triclinic C<sub>9</sub>H<sub>9</sub>ClN<sub>2</sub>O<sub>2</sub> (space group P-1), +1.6% biaxial strain in the (001) plane
functional: r²SCAN+D3(BJ)
mean electron effective mass: 2.66 electron masses

monoclinic MnRhO<sub>4</sub> (space group P2<sub>1</sub>)
functional: rVV10
formation energy: -1.26 eV per atom

trigonal Mg<sub>3</sub>Cu<sub>2</sub>Hg<sub>2</sub>P<sub>4</sub> (space group P-3m1)
functional: r²SCAN
volume: 17.7 Å³ per atom

monoclinic C<sub>14</sub>H<sub>12</sub>F<sub>4</sub>Br<sub>2</sub>N<sub>2</sub> (space group P2<sub>1</sub>/c)
functional: rVV10
lowest optical phonon at the zone centre (negative if imaginary): 28.29 cm⁻¹